Calculated properties

Q: What does PET-OMat-S (machine-learned potential) give for RuFeSi$_{4}$ [No. 123] (remark: without LO-TO splitting)?
A: The highest zone-center phonon is 361 cm⁻¹.

Q: What does PBE give for RuTi [Pm-3m] (on the lattice of RuAl) (remark: without LO-TO splitting)?
A: The highest zone-center phonon is 260 cm⁻¹.

Task: estimate the PBEsol result for KMgSb [No. 129] (on the lattice of KMgBi) (remark: without LO-TO splitting).
Answer: highest zone-center phonon 256 cm⁻¹

Q: What does PET-MAD-S 1.6+D3(BJ) (machine-learned potential) give for ScB$_{7}$N$_{8}$ [No. 8] (remark: without LO-TO splitting)?
A: The highest zone-center phonon is 1531 cm⁻¹.

Task: estimate the PBEsol result for ordered Si$_{0.625}$Ge$_{0.375}$ [No. 215] (-2.25% uniaxial strain along [110]) (remark: without LO-TO splitting).
Answer: highest zone-center phonon 477 cm⁻¹

Q: What does LDA give for zinc silicon nitride (ZnSiN$_{2}$) [No. 160] (remark: without LO-TO splitting)?
A: The highest zone-center phonon is 1011 cm⁻¹.

Q: What does Stillinger-Weber (force field) give for an ultrathin sheet of ordered MoSe$_{0.5}$S$_{1.5}$ (-1.6% biaxial strain in its plane) (remark: without LO-TO splitting)?
A: The highest zone-center phonon is 497 cm⁻¹.

Task: estimate the PBE result for β-IrTi [No. 221] (remark: without LO-TO splitting).
Answer: highest zone-center phonon 178 cm⁻¹

Task: estimate the PBE result for Sc$_{2}$InN$_{3}$ [No. 139] (-0.5% biaxial strain in the (001) plane) (remark: without LO-TO splitting).
Answer: highest zone-center phonon 556 cm⁻¹

Q: What does PET-MAD-S 1.6 (machine-learned potential) give for Ga$_{2}$AlAs$_{2}$P [No. 119] (remark: without LO-TO splitting)?
A: The highest zone-center phonon is 386 cm⁻¹.

Q: What does PET-OMat-S (machine-learned potential) give for Mn$_{5}$Sn$_{3}$ [No. 193] (remark: without LO-TO splitting)?
A: The highest zone-center phonon is 261 cm⁻¹.

Task: estimate the PBEsol result for ordered Hf$_{0.5}$Ti$_{0.5}$S$_{2}$ [No. 141] (remark: without LO-TO splitting).
Answer: highest zone-center phonon 492 cm⁻¹

Task: estimate the PBE+D4 result for AgCuCl$_{2}$ [No. 156] (at 6 GPa) (remark: without LO-TO splitting).
Answer: highest zone-center phonon 339 cm⁻¹

Q: What does LDA give for a sheet of CoCl2 (+2.4% biaxial strain in its plane) (remark: without LO-TO splitting)?
A: The highest zone-center phonon is 260 cm⁻¹.

Task: estimate the PET-OMat-S (machine-learned potential) result for silver antimony sulfide (AgSbS$_{2}$) [No. 160] (remark: without LO-TO splitting).
Answer: highest zone-center phonon 302 cm⁻¹

Q: What does SevenNet-l3i5 (machine-learned potential) give for CsTeSeO$_{6}$ [No. 74] (remark: without LO-TO splitting)?
A: The highest zone-center phonon is 538 cm⁻¹.

Task: estimate the PBEsol result for YIn$_{2}$N$_{3}$ [No. 71] (remark: without LO-TO splitting).
Answer: highest zone-center phonon 516 cm⁻¹

Q: What does LDA give for ordered AlP$_{0.5}$As$_{0.5}$ [No. 160] (remark: without LO-TO splitting)?
A: The highest zone-center phonon is 422 cm⁻¹.

Task: estimate the PET-MAD-S 1.6 (machine-learned potential) result for ZrSnS$_{4}$ [No. 115] (remark: without LO-TO splitting).
Answer: highest zone-center phonon 382 cm⁻¹

Q: What does PET-OMAD-S (machine-learned potential) give for Ga3AlPBi3 [Cm] (remark: without LO-TO splitting)?
A: The highest zone-center phonon is 366 cm⁻¹.

Q: What does LDA give for CdCl2-type nickel chloride [No. 166] (-4.5% biaxial strain in the (0001) plane, other dimensions held) (remark: without LO-TO splitting)?
A: The highest zone-center phonon is 301 cm⁻¹.

Task: estimate the MACE-MPA-0 (machine-learned potential) result for dhcp cobalt (remark: without LO-TO splitting).
Answer: highest zone-center phonon 240 cm⁻¹

Task: estimate the SevenNet-l3i5 (machine-learned potential) result for γ-TiCu [P4/nmm] (remark: without LO-TO splitting).
Answer: highest zone-center phonon 288 cm⁻¹

Q: What does SevenNet-l3i5 (machine-learned potential) give for In$_{3}$AlGaN$_{2}$Sb$_{3}$ [No. 8] (remark: doubtful: it relaxed to a cell whose proportions differ from the given one's by over 8%; without LO-TO splitting)?
A: The highest zone-center phonon is 551 cm⁻¹.